Simulation summary

crystal	space group	functional	net spin moment [μB/atom]
Ba2Rh3Ir	R-3m, rhombohedral	GGA-PBEsol	0.0